{"formula": "Al10RhCuNi8", "sg": "I4/mmm", "xc": "BEEF-vdW", "remark": "doubtful: it includes the strain energy of another functional's geometry", "E_f [eV/atom]": -0.65}
{"formula": "Nb2Rh", "sg": "I4/mcm", "case": "(101) surface, 6.0 Å film", "xc": "HSE06", "work function Φ [eV]": 4.25}